Simulation summary

KMnF3 [I4/mcm] by r²SCAN+U => average QTAIM atomic volume of K 18.7 Å3, average QTAIM atomic volume of Mn 9.6 Å3, average QTAIM atomic volume of F 14.9 Å3
AlLa [Cmcm] by r2SCAN meta-GGA => bulk modulus B0 55 GPa
Pb2US4I [C2/m] by r²SCAN+rVV10 shifted to the HSE06 gap => 589 nm refractive index for polarization 19° off the c-axis 2.81, refractive index along the b axis at 589 nm 3.27, RI at 589 nm (vibration direction 45° from a) 3.39
ZnCrP2O7 [P-1] by r²SCAN+U => mean net atomic charge of Zn from Bader analysis 1.45 e, mean net atomic charge of Cr from Bader analysis 1.54 e, mean net atomic charge of P from Bader analysis 3.89 e, mean net atomic charge of O from Bader analysis -1.54 e
AlBiO6Ru [P4_2nm] by r2SCAN meta-GGA => shortest Al–O bond length 1.90 Å, shortest Ru–O bond length 1.96 Å, shortest Bi–O bond length 2.11 Å
Sc3SiTe2 [C2/m] by r2SCAN meta-GGA => silicon electric field gradient (Vzz) 0.04 ×10²¹ V/m², silicon electric field gradient (EFG) asymmetry parameter 0.39
GaHf3Pd12 [P4/mmm] by r2SCAN meta-GGA => reflectance at a wavelength of 450 nm 61 %, reflectance at a wavelength of 550 nm 62 %, reflectance at a wavelength of 633 nm 56 %, reflectance at a wavelength of 650 nm 55 %
Ba4CuRh2Zn [P-6m2] by r²SCAN+rVV10 => magnitude of CQ(Zn) 24.8 MHz, maximum zinc nuclear quadrupole resonance (NQR) frequency 7.45 MHz
Chevrel-phase LaMo6S8 by r2SCAN meta-GGA => magnitude of CQ(Mo) 1.74 MHz, maximum molybdenum nuclear quadrupole resonance (NQR) frequency 0.485 MHz
Cl4FSb [I-4] by r²SCAN+rVV10 => in-plane (ab) hole effective mass 28 m_0, effective mass of holes in the c direction 31 m_0
CCo2SiY2 [Immm] by r2SCAN meta-GGA => average QTAIM atomic volume of Y 15.7 Å3, average QTAIM atomic volume of Co 17.1 Å3, average QTAIM atomic volume of Si 19.9 Å3, average QTAIM atomic volume of C 13.7 Å3
Ce3N8Nd4Sm [R-3m] by r2SCAN meta-GGA => density of electronic states at εF 0.48 per eV per atom